Simulation summary

Q: What does DFT-PBEsol give for AgCuSn [P3m1, no. 156]?
A: The D(E) averaged from about 0.2 eV below to about 0.2 eV above EF is 0.327 states/eV per atom.

Task: estimate the r2SCAN+D3(BJ) result for Mg2SbTe2 [P63/mmc, no. 194] (remark: doubtful).
Answer: D(E) averaged from about 0.2 eV below to about 0.2 eV above EF 0.818 states/eV per atom

Task: estimate the DFT-PBE result for TaNb2HfC3 [R3m, no. 160] (cell parameters taken from TaNb2VC3).
Answer: D(E) averaged from about 0.2 eV below to about 0.2 eV above EF 0.381 states/eV per atom

Task: estimate the DFT-PBE result for ordered In0.5Ga0.5 [C2/m, no. 12].
Answer: D(E) averaged from about 0.2 eV below to about 0.2 eV above EF 0.422 states/eV per atom and avg. Fermi velocity vF 13.53 10⁵ m/s